Computed values

Within AM05+SOC, Co1 Si2 Y1 [#63] (on the lattice of LaCoSi2) is found to have a density of states within about 0.2 eV of the Fermi energy of 0.530 states/eV per atom, a largest on-site spin moment of 0.452 μ_B and a maximum absolute m_orb over all atomic sites of 0.023 μ_B.